First-principles data

formula & space group & case & expt. & functional & result \\
\hline
Hf2SnS6 & P-3m1 & - & - & r²SCAN+rVV10 & lattice constant a 3.640 Å; lattice constant c 17.73 Å; density 5.453 g/cm³; mean distance to the nearest neighbour 2.551 Å \\
CdZn3Se3Te & Cm & - & - & DFT (r2SCAN) & lattice constant a 15.51 Å; lattice constant b 4.140 Å; lattice constant c 7.207 Å; density 5.450 g/cm³; mean distance to the nearest neighbour 2.522 Å; β of the conventional cell 117.6 ° \\
ordered ZnS$_{0.6}$Se$_{0.4}$ & I$\bar{4}$m2 & - & - & DFT (r2SCAN) & lattice constant a 3.891 Å; lattice constant c 27.46 Å; density 4.641 g/cm³; mean distance to the nearest neighbour 2.373 Å \\
Al$_3$N$_2$P & P3m1 & - & - & DFT (r2SCAN) & lattice constant a 3.336 Å; lattice constant c 16.51 Å; density 2.920 g/cm³; mean distance to the nearest neighbour 1.964 Å; shortest distance from N to its first shell of neighbours 1.887 Å; longest distance from N to its first shell of neighbours 1.993 Å \\
HfVSi$_2$O$_7$ & C2 & at a pressure of 4.5 GPa & - & hybrid DFT (HSE06) & lattice constant a 6.476 Å; lattice constant b 8.422 Å; lattice constant c 4.678 Å; density 5.289 g/cm³; mean distance to the nearest neighbour 1.698 Å; shortest distance from Si to its first shell of neighbours 1.595 Å \\
Hf2V3Pt & R-3m & - & - & DFT (r2SCAN) & lattice constant a 5.081 Å; lattice constant c 13.09 Å; density 12.00 g/cm³; mean distance to the nearest neighbour 2.703 Å \\
B2 PdCu & - & at a pressure of 8 GPa & PdCu (CsCl type (B2), Pm-3m) at ambient pressure: a = 2.995 Å & DFT (r2SCAN) & lattice constant a 2.939 Å; density 11.12 g/cm³; mean distance to the nearest neighbour 2.545 Å; shortest distance from Cu to its first shell of neighbours 2.545 Å; longest distance from Cu to its first shell of neighbours 2.545 Å; change in volume -4.065 % \\
As$_2$Te$_5$ & C2/m & - & - & r²SCAN+D3(BJ) & lattice constant a 14.01 Å; lattice constant b 4.006 Å; lattice constant c 9.487 Å; density 5.904 g/cm³; mean distance to the nearest neighbour 2.717 Å; β of the conventional cell 123.7 ° \\